Within GFN1-xTB (tight binding), 4H-carborundum (relaxed from P63mc polymorph 2) is found to have an energy relative to the P3m1 structure of 9.04 meV/atom.